DFT results

HSE06+SOC gives the interface of Si with SiGe (Ge content 34.375%) (substrate: Si₀.₆₅₆₂₅Ge₀.₃₄₃₇₅(001)) an Ec(second layer) - Ec(first layer) of 0.292 eV, an Ev(first layer) - Ev(second layer) of -0.186 eV, a calculated Eg(first layer) of 0.896 eV and a calculated Eg(second layer) of 1.002 eV. HSE06+SOC predicts that the interface of In₀.₆₂₅Al₀.₃₇₅As₀.₈₇₅Sb₀.₁₂₅ with InAs₀.₁₈₇₅P₀.₇₅Sb₀.₀₆₂₅ (substrate: GaSb(001)) has an Ec(second layer) - Ec(first layer) of -0.108 eV, an Ev(first layer) - Ev(second layer) of 0.114 eV, a calculated Eg(first layer) of 0.679 eV and a calculated Eg(second layer) of 0.686 eV.